{"compound": "Rb2Au3Tl", "space_group": "Pmma", "method": "DFT (r2SCAN)", "⟨q_Bader⟩(Rb) [e]": 0.77, "⟨q_Bader⟩(Au) [e]": -0.50, "⟨q_Bader⟩(Tl) [e]": -0.05}
{"compound": "C9H20LiN3O2S", "space_group": "P-1", "method": "r²SCAN+rVV10", "⟨q_Bader⟩(Li) [e]": 0.90, "⟨q_Bader⟩(C) [e]": 0.27, "⟨q_Bader⟩(O) [e]": -1.42, "⟨q_Bader⟩(N) [e]": -1.23, "⟨q_Bader⟩(H) [e]": 0.03, "⟨q_Bader⟩(S) [e]": 2.62}
{"compound": "Ti2Ni2Cu2GaAl", "space_group": "P-4m2", "method": "DFT (r2SCAN)", "⟨q_Bader⟩(Ti) [e]": 1.38, "⟨q_Bader⟩(Ni) [e]": -1.23, "⟨q_Bader⟩(Cu) [e]": -0.84, "⟨q_Bader⟩(Ga) [e]": -0.09, "⟨q_Bader⟩(Al) [e]": 1.48}
{"compound": "HfRh5Zn4", "space_group": "P4/mmm", "method": "DFT (r2SCAN)", "⟨q_Bader⟩(Hf) [e]": 1.68, "⟨q_Bader⟩(Rh) [e]": -0.68, "⟨q_Bader⟩(Zn) [e]": 0.43}
{"compound": "Ca4Ir8P7", "space_group": "P21/m", "method": "DFT (r2SCAN)", "⟨q_Bader⟩(Ca) [e]": 1.42, "⟨q_Bader⟩(Ir) [e]": -0.56, "⟨q_Bader⟩(P) [e]": -0.17}
{"compound": "TeSe2", "space_group": "P1", "method": "r²SCAN+rVV10", "⟨q_Bader⟩(Te) [e]": 0.21, "⟨q_Bader⟩(Se) [e]": -0.11}
{"compound": "C7H8N2O3S", "space_group": "P-1", "method": "r²SCAN+rVV10", "⟨q_Bader⟩(C) [e]": 0.64, "⟨q_Bader⟩(H) [e]": 0.17, "⟨q_Bader⟩(O) [e]": -1.20, "⟨q_Bader⟩(N) [e]": -1.32, "⟨q_Bader⟩(S) [e]": 0.33}
{"compound": "ZnMo2O7", "space_group": "P2_1", "method": "DFT (r2SCAN)", "⟨q_Bader⟩(Zn) [e]": 1.43, "⟨q_Bader⟩(Mo) [e]": 2.76, "⟨q_Bader⟩(O) [e]": -0.99}
{"compound": "Sc2Pd3Ga5", "space_group": "Cmc2_1", "method": "DFT (r2SCAN)", "⟨q_Bader⟩(Sc) [e]": 1.58, "⟨q_Bader⟩(Pd) [e]": -1.17, "⟨q_Bader⟩(Ga) [e]": 0.07}
{"compound": "Cs2NaCmCl6", "space_group": "Fm-3m", "method": "r²SCAN+rVV10", "⟨q_Bader⟩(Cs) [e]": 0.89, "⟨q_Bader⟩(Na) [e]": 0.88, "⟨q_Bader⟩(Cm) [e]": 2.03, "⟨q_Bader⟩(Cl) [e]": -0.78}
{"compound": "Sr2CeThN4", "space_group": "P2/m", "method": "DFT (r2SCAN)", "⟨q_Bader⟩(Sr) [e]": 1.44, "⟨q_Bader⟩(Ce) [e]": 1.99, "⟨q_Bader⟩(Th) [e]": 2.34, "⟨q_Bader⟩(N) [e]": -1.80}
{"compound": "Na3YPu2Se6", "space_group": "C2/m", "method": "r²SCAN+rVV10", "⟨q_Bader⟩(Na) [e]": 0.86, "⟨q_Bader⟩(Y) [e]": 1.96, "⟨q_Bader⟩(Pu) [e]": 1.73, "⟨q_Bader⟩(Se) [e]": -1.33}
{"compound": "Na3LiTl4Br8", "space_group": "R-3m", "method": "r²SCAN+rVV10", "⟨q_Bader⟩(Na) [e]": 0.87, "⟨q_Bader⟩(Li) [e]": 0.92, "⟨q_Bader⟩(Tl) [e]": 0.66, "⟨q_Bader⟩(Br) [e]": -0.77}
{"compound": "NbVAu", "space_group": "Fmm2", "method": "DFT (r2SCAN)", "⟨q_Bader⟩(Nb) [e]": 0.32, "⟨q_Bader⟩(V) [e]": 0.56, "⟨q_Bader⟩(Au) [e]": -0.88}
{"compound": "AlTi2O5", "space_group": "Cmcm", "method": "r²SCAN+U", "⟨q_Bader⟩(Al) [e]": 2.59, "⟨q_Bader⟩(Ti) [e]": 2.22, "⟨q_Bader⟩(O) [e]": -1.41}
{"compound": "GdSiI", "space_group": "P-3m1", "method": "r²SCAN+rVV10", "⟨q_Bader⟩(Gd) [e]": 1.55, "⟨q_Bader⟩(Si) [e]": -0.89, "⟨q_Bader⟩(I) [e]": -0.67}
{"compound": "Hf3InB", "space_group": "Pm-3m", "method": "DFT (r2SCAN)", "⟨q_Bader⟩(Hf) [e]": 1.31, "⟨q_Bader⟩(In) [e]": -1.45, "⟨q_Bader⟩(B) [e]": -2.49}
{"compound": "Re3Tc", "space_group": "P6_3/mmc", "method": "DFT (r2SCAN)", "⟨q_Bader⟩(Re) [e]": -0.03, "⟨q_Bader⟩(Tc) [e]": 0.09}
{"compound": "Th2Co7", "space_group": "R-3m", "method": "DFT (r2SCAN)", "⟨q_Bader⟩(Th) [e]": 1.38, "⟨q_Bader⟩(Co) [e]": -0.39}
{"compound": "orthorhombic lead hafnate", "space_group": "Pbam", "method": "DFT (r2SCAN)", "⟨q_Bader⟩(Pb) [e]": 1.38, "⟨q_Bader⟩(Hf) [e]": 2.71, "⟨q_Bader⟩(O) [e]": -1.36}
{"compound": "K3Rh2Cl9", "space_group": "P63/mmc", "method": "r²SCAN+rVV10", "⟨q_Bader⟩(K) [e]": 0.88, "⟨q_Bader⟩(Rh) [e]": 0.98, "⟨q_Bader⟩(Cl) [e]": -0.51}
{"compound": "Mg14VZn", "space_group": "Amm2", "method": "DFT (r2SCAN)", "⟨q_Bader⟩(V) [e]": -3.56, "⟨q_Bader⟩(Zn) [e]": -2.11}
{"compound": "Sr5VN5", "space_group": "Pbcm", "method": "DFT (r2SCAN)", "⟨q_Bader⟩(Sr) [e]": 1.42, "⟨q_Bader⟩(V) [e]": 1.88, "⟨q_Bader⟩(N) [e]": -1.79}
{"compound": "Na3PaGe2Te6", "space_group": "C2/m", "method": "r²SCAN+rVV10", "⟨q_Bader⟩(Na) [e]": 0.85, "⟨q_Bader⟩(Pa) [e]": 1.90, "⟨q_Bader⟩(Ge) [e]": 0.54, "⟨q_Bader⟩(Te) [e]": -0.92}